DFT results

Crystal; Case; Functional; Remark; Core-level O 1s binding-energy shift (relative to its element's mean in the defect-free film) [eV]
a-InGaZnO4; "O atom (neighbours Ga at 1.85 Å (which has 5 O), In at 2.18 Å (6 O), In at 2.27 Å (6 O), In at 2.45 Å (4 O); 2.81 Å from the defect) at interstitial H (charge -1; as H on metal; nearest metals In at 1.8 Å, Zn at 2.0 Å, Ga at 2.9 Å, Ga at 3.0 Å and Ga at 3.2 Å)"; r2SCAN ΔSCF; "not checked against measurements; a learned potential made the glass; usually not the lowest form at this charge; includes a lasting rearrangement of the glass; without the cell's charged background, about 0.2 eV higher per unit of positive charge"; -0.05